At the r2SCAN+U level, the (10-10) facet of LaCrTeO6 in P-31c, No. 163 (terminated by Cr (out of CrTe), with half a plane of O, half a plane of O, Te (out of CrTe) and La2O4 beneath) shows a surface energy of 1.29 J/m².
According to r2SCAN+rVV10, the (10-1) facet of La4B4Br5 in C2/m, No. 12 (Br-terminated, with LaBr2 beneath) has a surface energy of 0.26 J/m².
According to r2SCAN with HSE06 band edges, a Li dopant on a Cd site in CdGa4As4Se in R3m, No. 160 (under the most favorable growth conditions for the defect) has a formation energy with Fermi level at valence band top (charge 0) of 0.68 eV and a formation energy with Fermi level at valence band top (charge -1) of 0.72 eV.
According to r2SCAN with HSE06 band edges, a Ba dopant on a K site in K2LiAlP2 in Ibam, No. 72 (under the most favorable growth conditions for the defect) (remark: further charges may be stable) has a formation energy with Fermi level in mid gap of 0.31 eV.